Simulation summary

We ran ωB97M-V without VV10//ωB97X-D3(BJ) on gaseous Zn(SH) (name: (sulfanyl)zinc) (remark: not checked against measurements) and found that its isotropic static electronic polarizability is 8.93 Å^3.